Computed values

Compound & Space group & System & expt. & Functional & Result \\
\hline
Nb2WMo4 & R3m & Mn atom occupying a Mo lattice site (Mn_Mo) (next to 4 Mo and 4 Nb), 1 in 16 & - & r2SCAN & lattice constant a 4.500 Å; lattice constant c 19.28 Å; mean distance from the doped site to its 8 nearest neighbours 2.719 Å; change in volume per atom -0.948 % \\
BaAu2GeTe4 & I222 & Al substituting for Ge, 1 in 4 & - & r2SCAN & lattice constant a 7.356 Å; lattice constant b 8.127 Å; lattice constant c 8.927 Å; mean distance from the doped site to its 4 nearest neighbours 2.629 Å; change in volume per atom -2.390 % \\
Na2SiN2 & C2/m & - & - & PBEsol & lattice constant a 5.030 Å; lattice constant b 5.010 Å; lattice constant c 6.527 Å; density 2.204 g/cm³; mean distance to the nearest neighbour 1.940 Å; mean distance from Si to its 2 nearest neighbours 1.612 Å \\
Au2Ag3Zn6 & C2/m & - & - & r2SCAN & lattice constant a 12.70 Å; lattice constant b 2.827 Å; lattice constant c 10.24 Å; density 10.16 g/cm³; mean distance to the nearest neighbour 2.626 Å; β of the conventional cell 99.64 ° \\
TiTa2NbC3 & R3m & - & - & r2SCAN & lattice constant a 3.122 Å; lattice constant c 30.38 Å \\
W2TiMoS8 & Pmm2 & - & - & r2SCAN+D3(BJ) & lattice constant a 3.194 Å; lattice constant b 12.21 Å; lattice constant c 5.578 Å \\
FeGe2 (iron digermanide) & I4/mcm & - & a = 5.911, c = 4.951 Å (CuAl2 type), density = 7.7 g/cm³ (tetragonal) & r2SCAN & lattice constant a 5.928 Å; lattice constant c 4.909 Å; density 7.745 g/cm³; mean distance to the nearest neighbour 2.523 Å; shortest distance between two atoms 2.454 Å \\
Ga2AlSb3 & P6_3mc & - & - & HSE06 & lattice constant a 4.335 Å; lattice constant c 21.43 Å; density 5.063 g/cm³; mean distance to the nearest neighbour 2.660 Å; shortest distance between two atoms 2.658 Å \\